ordered Ge0.25Si0.75O2 [No. 150] (P321 order with 12% unlike pairs) was studied in HSE06 (remark: doubtful: it includes the strain energy of another functional's geometry), where its energy relative to the P3 order equals -4.894 meV/atom.